First-principles data

C5H8LiNO4 [P1]
functional: r2SCAN+rVV10
mean Bader basin volume (Li): 3.0 Å³
mean Bader basin volume (C): 6.5 Å³
mean Bader basin volume (O): 16.8 Å³
mean Bader basin volume (N): 12.5 Å³
mean Bader basin volume (H): 4.6 Å³

SnV(PO4)2 [P2_1/m]
functional: r2SCAN+U
mean Bader charge (Sn): 2.67 e
mean Bader charge (V): 1.62 e
mean Bader charge (P): 3.87 e
mean Bader charge (O): -1.50 e

BaHfS3 [R-3c]
functional: r²SCAN
mean Bader basin volume (Ba): 26.7 Å³
mean Bader basin volume (Hf): 12.1 Å³
mean Bader basin volume (S): 28.2 Å³

Ta2NbRh [Ama2]
functional: r²SCAN
elastic constant (C11): 456 GPa
elastic constant (C12): 117 GPa
elastic constant (C13): 117 GPa
elastic constant (C22): 370 GPa
elastic constant (C23): 203 GPa
elastic constant (C33): 369 GPa

Ca3TeO6 [R-3]
functional: r²SCAN
distance to the next valence band: 0.02 eV

MgAg2Au2 [C2/m]
functional: r²SCAN
mean Bader basin volume (Mg): 5.8 Å³
mean Bader basin volume (Ag): 18.2 Å³
mean Bader basin volume (Au): 22.3 Å³

Sc6FeCo5 [Immm]
functional: r²SCAN
mean Bader basin volume (Sc): 10.8 Å³
mean Bader basin volume (Fe): 20.4 Å³
mean Bader basin volume (Co): 20.5 Å³

Sc4PdAg2Al [R-3m]
functional: r²SCAN
interband ε2 (0.5 eV): 57
interband ε2 (0.75 eV): 34
interband ε2 (1 eV): 21
interband ε2 (1.25 eV): 15
interband ε2 (1.5 eV): 12
interband ε2 (2 eV): 12

UAl3C3 [P6_3/mmc]
functional: r²SCAN
mean interband ε2 from 800 to 2500 nm: 6.6

Tm2Fe12P7 [P-6]
functional: r²SCAN
states at the Fermi level per eV per atom of its element (Tm 5d): 0.27
states at the Fermi level per eV per atom of its element (Fe 3d): 0.76
states at the Fermi level per eV per atom of its element (P 3p): 0.10

Ta2Nb4C3As3 [C2/c]
functional: r²SCAN
mean Bader charge (Ta): 1.66 e
mean Bader charge (Nb): 1.47 e
mean Bader charge (C): -1.91 e
mean Bader charge (As): -1.15 e

RbCaBiBr6 [P312]
functional: r2SCAN+rVV10
volume: 38.0 Å³/atom

Cu3Ag [Pmma]
functional: r²SCAN
states at the Fermi level: 0.27 per eV per atom

Nb2AuIn [I4/mmm]
functional: r²SCAN
volume: 18.2 Å³/atom

SrNi4Si4 [P4_2/nmc]
functional: r²SCAN
nearest neighbours (Ni–Si): 2.30 Å
nearest neighbours (Sr–Si): 3.07 Å

Ti2WAl [Fm-3m]
functional: r²SCAN
absorption of a small sphere in water (400 to 700 nm): 12 μm²/μm³
absorption of a small sphere in water (700 to 1350 nm): 3.4 μm²/μm³